First-principles data

Formula, Symmetry, Theory, Bulk modulus [GPa]
HfNb3, P4/mmm, HSE06 hybrid DFT, 156
ZrAl2Si, I4/mmm, HSE06 hybrid DFT, 120
K2ThSnSe2S2, P2/m, DFT (PBEsol), 37
ZrPtPdIn, F-43m, DFT (PBEsol), 170
Ag4ZnCuAl2, Cmmm, r2SCAN meta-GGA, 116
ordered Sc0.25Ga0.25Al0.5N, Pm, DFT (PBEsol), 178
Ti6IrSb, Pm-3, DFT (PBEsol), 152
Ta3MoSnP3, Amm2, PET-OMAD-S (machine-learned potential), 177